Computed values

r2SCAN+rVV10 gives the etch step *Al + *OH + HCl(g) + H2O(g) → *Al-Cl + H2O(g) + H2O(g) (HCl turning OH into H2O, with H2O as the proton's relay) on hydroxylated (0001) surface of α-Al₂O₃, with terminal and bridging OH at 5.1 and 5.1 nm⁻² respectively (lateral cell size: 1.37 nm²) (remark: the saddle covers only a later part of the step; charges from the smooth valence density) a Bader charge of the reacting Al atom at the transition state of 2.48 e and a Bader charge of the reacting Cl atom at the transition state of -0.77 e. r2SCAN+rVV10 predicts that the etch step *RuF4 + *F → RuF5(g) (the Ru is an adatom, and takes F from the terrace) on F-covered RuAl(110) (9.0 F/nm² on the terrace) (in-plane supercell area: 1.00 nm2) (remark: other bonds change too; r2SCAN+rVV10's magnetism here may be an artefact) has a Bader charge of the reacting Al atom at the transition state of 2.10 e and a Bader charge of the reacting F atom at the transition state of -0.84 e. r2SCAN+rVV10 predicts that the etch step *Al + *NH + HCl(g) + H2O(g) → *Al-Cl + *NH-H + H2O(g) (HCl splitting its H-Cl bond over Al and NH, with H2O as the proton's relay) on OH/H-terminated AlN(101̄0) (one OH per surface Al, one H per surface N) (lateral cell size: 0.93 nm²) (remark: the saddle covers only a later part of the step; the surface is metastable, as it has a lower form; charges from the smooth valence density) has a Bader charge of the reacting Al atom at the transition state of 2.43 e, a Bader charge of the reacting N atom at the transition state of -1.90 e, a Bader charge of the reacting Cl atom at the transition state of -0.80 e and a Bader charge of the reacting O atom at the transition state of -1.31 e.